Computed values

Within GGA-PBEsol, LiPt2Be (Fm-3m) is found to have a smallest principal value of the phonon-limited resistivity tensor at 300 K of 2.53 uOhm cm, a ρ_max/ρ_min over crystal directions of 1.00, a Ziman resistivity ρ_e-ph at T = 77 K of 0.36 uOhm cm, a temperature coefficient of the phonon-limited resistivity at 300 K of 0.40 % per K, a Drude scattering time τ at 300 K of 32.9 fs and a plasma frequency (PBEsol) of 7.68 eV.
Rh2IrZnAl2 (P-3m1) was studied in GGA-PBEsol, where its smallest principal value of the phonon-limited resistivity tensor at 300 K equals 2.65 uOhm cm, its ρ_max/ρ_min over crystal directions equals 1.63, its Ziman resistivity ρ_e-ph at T = 77 K equals 0.41 uOhm cm, its temperature coefficient of the phonon-limited resistivity at 300 K equals 0.38 % per K, its Drude scattering time τ at 300 K equals 59.3 fs and its plasma frequency (PBEsol) equals 5.20 eV.